{"formula": "α′-CoFe", "xc": "r2SCAN meta-GGA", "remark": "doubtful", "average Fermi velocity [10⁵ m/s]": 6.091}
{"formula": "ZnSnSeTe", "sg": "#187", "xc": "HSE06 hybrid DFT", "theoretical energy band gap [eV]": 0.76}
{"formula": "ScHf₂TaO₈", "sg": "#82", "xc": "MACE-MPA-0 (machine-learned potential)", "remark": "without LO-TO splitting", "highest-frequency Γ mode without LO–TO splitting [cm^-1]": 788}
{"formula": "Sn2SiGeO8", "sg": "P1", "case": "-0.8% biaxial strain in the (010) plane", "xc": "DFT (PBEsol)", "maximum first-shell bond length around germanium [Å]": 1.752, "strain along the (010) plane normal [%]": 0.633}